First-principles data

Nb6MnMg (space group Pm-3), -0.8% uniaxial strain along [111] by MACE-MPA-0 (machine-learned potential) => E_strain 0.473 meV atom⁻¹, uniaxial stress σ (positive in tension) -1.054 GPa
monoclinic MgSn2Br6 (space group C2/m, no. 12) by rev-vdW-DF2 => mh* (harmonic average over directions) 0.957 m0, Voigt–Reuss–Hill shear modulus 8.69 GPa, isotropic Young's modulus in the Voigt–Reuss–Hill (VRH) scheme 22.54 GPa, Hill-averaged Poisson ratio 0.297